Simulation summary

crystal, system, method, remark, result
the 180° domain wall on (11-20) in wurtzite Al0.833B0.167N, "the armchair inversion boundary, one random arrangement of 240 sites", r2SCAN+rVV10, not checked against measurements, domain wall formation energy (DWE) 332 mJ/m²; average barrier to domain-wall displacement by one step with the wall constrained to stay planar 284 mJ/m²
180° DW on (31-40) in wurtzite-type ZnS, "IDB*-type boundary kinked every 3½ cells, advancing by displacement of its kinks, biaxially strained by -4% in the plane normal to the polar axis", r²SCAN, not checked against measurements, "domain wall formation energy (DWE) 233 mJ/m²; energy barrier for domain-wall motion by one step, per unit area 86.8 mJ/m²; polarisation change across the domain wall 142.8 μC cm⁻²"
the 180° domain wall on (010) in polar orthorhombic (Pca21) Hf0.5Zr0.5O2, "with the tetragonal pattern kept and the polar layers shifted by half a cell, cations ordered in planes that alternate along c, at +2% biaxial strain across the polar axis", HSE06 on r2SCAN+rVV10 geometries, not checked against measurements, domain wall formation energy (DWE) 214.7 mJ/m²
180° wall with an (100) wall plane in the polar o-phase (Pca2_1) of HfO2, "with the tetragonal pattern reversed and the polar layers in register, strained across the polar axis by +1.5% along a and 0% along b", LDA on r2SCAN+rVV10 geometries, not checked against measurements, "domain wall formation energy (DWE) 277.1 mJ/m²; barrier for the whole domain wall to move one step, with oxygen crossing the cation plane 36.7 mJ/m²"